Simulation summary

| compound | system | method | Ti-O WBO (bond to leaving group) | IAO charge on the central Ti atom [e] | leaving O atom charge (IAO) [e] |
|---|---|---|---|---|---|
| the third transition state in the aqueous cleavage of the Ti-O bond of Ti(OH)3-OTi(OH)3 (a cluster model of TiO2) by HF2⁻ | 2 further explicit waters, etchant at 1 mol/L, a path on which the metal first binds the new group; at this point: Ti-O breaks | ωB97M-V/SMD//B3LYP-D4 | 0.09 | 1.56 | -0.73 |